Computed values

crystal & space group & system & theory & remark & result \\
\hline
fluorine-doped cubic SrTiO₃ (space group Pm-3m), 4.17% O-site substitution, 2.1×10²¹ cm⁻³ & - & periodic array of neutral dopants, at the undoped r2SCAN lattice, site symmetry 4/mmm & DFT-r2SCAN & not checked against measurements; forms that distort the whole host were lower; the moment in the relaxation may come from a coarse k-mesh & total spin moment per impurity 0.88 μ_B \\
elementary step SiH₃N(CH₃)₂* → N(CH₃)₂* + SiH₃* over the Si termination of TaSi₂(101̄2) in the presence of preadsorbed chlorine (7.9 atoms/nm²) & - & A = 1.53 nm² & optB88-vdW//rev-vdW-DF2 & the same calculation in rev-vdW-DF2 missed its lab check on clean surfaces' barriers; the layer has a lower arrangement that the search missed; the surface itself rearranges; the layer rearranges into a higher form than its reference, and a lower one may exist; may include a further rebuilding of the surface; any barrier to entering the layer is left out & TS energy vs. gas-phase reactant 0.06 eV \\
amorphous indium gallium oxide with an atomic In:Ga ratio of 3:1 & - & O atom (bonded to 3 In and 1 Ga; 3.35 Å from the defect) at an O vacancy with one H 3.7 Å away (charge -1; as H on metal; the missing O was bonded to 2 In and 1 Ga; the metals nearest to the vacant site are In at 2.0 Å, In at 2.0 Å, In at 3.4 Å, In at 3.4 Å and In at 3.5 Å) & HSE06 on r²SCAN geometries & such values missed their lab check; a learned potential made the glass; metals trap two of the electrons, and in HSE06 such forms are almost never as stable as charge +1 & C_Q (e²qQ/h) of ¹⁷O 1.93 MHz \\
TiN(111)/orthorhombic Hf₀.₅Zr₀.₅O₂/TiN(111) stack with 5.6 additional O atoms per nm² & - & O atom (bonded to 3 Ti at 1.99 to 2.36 Å and 1 Hf at 2.10 Å; 2.2 Å from the defect's centre; 1.2 Å outside the electrode's outer plane that the polarization points towards) at interstitial F (2.4 Å into the orthorhombic Hf0.5Zr0.5O2 from the electrode's outer plane that the polarization points towards) in a stack & LAK ΔSCF on r²SCAN geometries & atoms' shifts narrowly missed their lab check; one small model of the interface; the oxide has a head-to-head domain wall & O 1s binding energy shift with respect to the same atom without the defect -0.75 eV \\
polar tetragonal (P4mm) PbZr₀.₅Ti₀.₅O₃(001) slab between the (001) faces of two short-circuited vanadium electrodes & - & 16 cation planes thick, ending in (Zr,Ti)O2 below and PbO above, ordered alloy, bcc V strained to fit the film, single domain, polarized toward the top interface & PBEsol with a finer k-mesh on r²SCAN+rVV10 geometries & the same calculation in HSE06 missed its lab check; the electrode is strained by up to 5.3%; a band edge is near the Fermi level in r2SCAN+rVV10, so carriers may spill into the film & electron SBH at the interface on the tail side of the polarization vector 0.07 eV; electron injection barrier at the electrode to which the polarization points 0.49 eV; p-type SBH (polarization away from the interface) 2.32 eV; hole SBH at the interface on the head side of the polarization vector 1.90 eV \\
Mg_Si at the (131) twin boundary in C54 TiSi₂ & - & Si-site substitution at a distance of 2.7 Å from the boundary plane, 0.73 nm² per solute atom, lattice parameters ordered a < b < c & DFT-r2SCAN & not checked against measurements & segregation energy E_seg (zero: solute substituting in bulk TiSi₂, negative: bound) -0.34 eV \\
OH-terminated m-HfO₂(001) (7.6 bridging OH nm⁻²) & - & surface Hf atom (bonded to 6 O, and to O of the adsorbate; 1.1 Å below the adsorbate-free surface's top heavy atom) beside intact adsorbed MeOH, adsorption density 0.95 nm⁻² & HSE06 ΔSCF on r²SCAN+rVV10 geometries & its lab check passed, but had no case like this; less sure for a transition metal in a compound & Hf 4f7/2 CLS relative to the substrate component 0.07 eV \\
W₂C & P3̄1m & solute Li atoms, chemical-potential range limited by precipitation of the pure elements or by vacancies forming spontaneously, without other compounds as competing phases & DFT-r2SCAN & this method missed its lab check & equilibrium Ea for W-vacancy-assisted diffusion from the ground-state site, W-rich 4.44 eV; equilibrium activation energy for diffusion by the W vacancy mechanism, relative to its most stable site (C-rich limit) 4.40 eV \\
wurtzite AlN with Zn on 16.7% of the cation sites and Si on 16.7% of the cation sites & - & (0001) film at 0% biaxial strain, one quasi-random Al32Zn8Si8N48 cell & DFT (LDA) & the same calculation in HSE06 missed its lab check & computed Eg (counting any defect levels) 2.8 eV \\
SiCl₂(a) → SiCl(a) + Cl(a) on Si-terminated Mo₃Si(110) predosed to a coverage of 8.9 C atoms/nm² & - & A = 1.35 nm² & r²SCAN+rVV10//rev-vdW-DF2 & the same calculation in rev-vdW-DF2 missed its lab check on clean surfaces' barriers; the surface itself rearranges; the layer rearranges into a higher form than its reference, and a lower one may exist; the saddle has no imaginary mode on a rigid slab; may include a further rebuilding of the surface & reverse activation barrier from the separately adsorbed products 0.79 eV \\
SiI₃N(CH₃)₂(ads) → N(CH₃)₂(ads) + SiI₃(ads) on HfSi(210) (Si termination, cell axes b < c < a) & - & - & harmonic transition-state theory on RPBE//rev-vdW-DF2 & it probably has a faster way to split; only an estimate, as no saddle converged & log10 of the reactive sticking probability at 300 °C -3.7 \\
amorphous indium zinc oxide with an atomic In:Zn ratio of 2:1 & - & O atom (bonded to 3 In and 1 Zn; 2.80 Å from the defect) at an O vacancy with one H 3.7 Å away (charge -1; as H on metal; the missing O was bonded to 1 In and 2 Zn; the metals nearest to the vacant site are Zn at 1.7 Å, In at 1.8 Å, Zn at 1.8 Å, Zn at 3.0 Å and In at 3.4 Å) & LAK on r²SCAN geometries & such values missed their lab check; a learned potential made the glass; it may ionize in a larger cell; metals trap two of the electrons, and in HSE06 such forms are almost never as stable as charge +1 & C_Q (e²qQ/h) of ¹⁷O -2.18 MHz \\